Calculated properties

Task: estimate the r2SCAN+rVV10 result for NiAs-type MgTe in P6_3/mmc, hexagonal.
Answer: D_calc 4.85 g cm⁻³ and energy of cohesion 3.17 eV per atom
Experiment gives MgTe (phase not stated) a cohesive energy of 2.86 eV per atom (heats of formation). Experiment gives MgTe (wurtzite, P63mc) a density of 3.86 g/cm³ (calculated density).

Q: What does r2SCAN+U+rVV10 give for WSCl2 in C2/m, monoclinic?
A: The volume is 23.9 Å³/atom.